DFT results

## F3Si-OCH3
ωB97M-V (PySCF, def2-TZVPD) results
Si-O bond energy: 5.399 eV
reaction energy with an F atom: -1.626 eV

## free HF2Si-OH
OrbMol (a learned potential, on PBE0 structures) results
Si-O bond energy: 5.895 eV
ΔE for the reaction with a CF radical: -2.108 eV